DFT results

compound & symmetry & system & functional & remark & result \\
\hline
elementary step CHCHCHCHCHCH* + * → CHCHCHCHCHC* + H* on Pt(111) & - & - & harmonic transition-state theory on r2SCAN+rVV10//rev-vdW-DF2 & the same calculation in rev-vdW-DF2 missed its lab check on barriers & log10 of the forward rate constant in s⁻¹ (200 °C) 7.6; log10 of the forward rate constant in s⁻¹ (300 °C) 8.5; log10 of the forward rate constant in s⁻¹ (400 °C) 9.2; log10 of the backward rate constant in s⁻¹ (300 °C, per site at unit coverages) 5.3 \\
amorphous In-Ga-Zn oxide (In:Ga:Zn = 10:1:1) & - & O atom (bonded to 3 In and 1 Zn; 3.23 Å from the defect) at an O vacancy with one H 3.3 Å away (charge -1; as H on metal; the missing O was bonded to 2 Ga and 1 Zn; the metals nearest to the vacant site are Ga at 1.6 Å, In at 2.0 Å, Ga at 2.2 Å, Zn at 3.3 Å and In at 3.7 Å) & HSE06 on r2SCAN geometries & such values missed their lab check; a learned potential made the glass; it may ionize in a larger cell; metals trap two of the electrons, and in HSE06 such forms are almost never as stable as charge +1; includes a lasting rearrangement of the glass & quadrupole coupling C_Q of ¹⁷O -3.01 MHz \\
monoclinic HfO2 & #14 & (Sc_Hf–Zr_Hf) defect complex, charge +1, spin 1, about C1 symmetry, nucleus: Hf with 7 O at 2.04 to 2.24 Å, 2.16 Å from the atom with the most spin & DD-PBE0 on HSE06 geometries & - & net spin on the atom (in its Voronoi cell) -0.011 electrons \\
W diffusion along the Σ11 (113)[1-10] symmetric tilt grain boundary in bcc Mo & - & - & RPBE & the same calculation in r2SCAN missed its lab check & energy of the substitutional W above the most stable state of W there 0.00 eV; energy of the W interstitial or interstitialcy above the most stable state of W there 1.11 eV \\
[Sr(NH2OH)(OH)(H2O)6]+ in water & - & dodecahedral, singlet, ligand bound by 1 amine N, protonated at O on N; ligand, in any protonation state: hydroxylamine & B3LYP-D4/C-PCM with 12 explicit outer waters & - & mean bond length from Sr to the ligand's amine N 2.790 Å; mean bond length from Sr to hydroxide 2.509 Å; mean bond length from Sr to water 2.692 Å; number of hydrogen bonds donated to the outer waters 12; number of hydrogen bonds accepted from the outer waters 6 \\
c-In2O3 & - & Tc_In, charge +2, spin 1, on the In site with 6 O at a mean 2.19 Å, about C2 symmetry, nucleus: Tc with 6 O at 1.90 to 2.13 Å, part of the defect and with the most spin & r2SCAN on HSE06 geometries & transition-metal guests' couplings missed their lab check; the orbital term is left out, and may be large & isotropic ⁹⁹Tc hyperfine coupling a -302 MHz; axial ⁹⁹Tc hyperfine coupling b (A∥ = a + 2b) 39.6 MHz \\
tungsten nitride (WN) & #221 & sodium impurity atoms dissolved, Δμ_i ≤ 0 and vacancy E_f ≥ 0 as the only bounds on the rich limits, no limits from other compounds & optB86b-vdW on r2SCAN geometries & not checked against measurements & equilibrium activation energy of diffusion as an interstitial, from its most stable site (W-rich) 6.71 eV; equilibrium activation energy of diffusion as an interstitial, from its most stable site (N-rich) 6.71 eV \\
zirconium silicide (ZrSi2) & #63 & one C atom captured by the Si monovacancy, the lowest of the inequivalent Si sites, C next to 2 Si, including the vacancy's formation, C taken from diamond, removed Si referred to the pure element & DFT-r2SCAN & not checked against measurements & solution energy (without zero-point energy) 1.97 eV \\
the gas-phase protolysis Ti(CH3)2Cp2 + HCl → Ti(CH3)2CpCl + CpH & - & - & transition-state theory with Eckart tunneling on PW6B95-D3(BJ)//ωB97X-D3(BJ) & the same calculation in ωB97M-V missed its lab check on rates; a lower saddle may exist & log10 of the rate constant in cm³ molecule⁻¹ s⁻¹ (100 °C, high-pressure limit) -31.7; log10 of the rate constant in cm³ molecule⁻¹ s⁻¹ (200 °C, high-pressure limit) -27.8; log10 of the rate constant in cm³ molecule⁻¹ s⁻¹ (300 °C, high-pressure limit) -25.2; log10 of the rate constant in cm³ molecule⁻¹ s⁻¹ (400 °C, high-pressure limit) -23.3 \\
gallium aluminum arsenide (Ga7AlAs8) & #216 & Pt_Al, atomically ordered alloy & DFT-HSE06 & a charge may not be stable & lowest stable charge -2 e \\
Si-for-Ru substitution in amorphous Ru50Ti50 & - & averaged over sites & DFT-r2SCAN & not checked against measurements; a learned potential made the glass; sites were chosen for an easy hop of the host's atom & binding energy to a neighbouring Ru vacancy (positive if they attract) -0.11 eV; barrier to hop into a neighbouring Ru vacancy 0.58 eV \\
polar Pca2₁ phase of Hf0.5Zr0.5O2 with 12.5 cat.% Sc and 6.25 cat.% Mo & - & 0 GPa, Hf13Zr13Sc4Mo2O64 quasirandom supercell, single configuration & DFT-HSE06 & not checked against measurements & computed band gap (counting any defect levels) 3.31 eV \\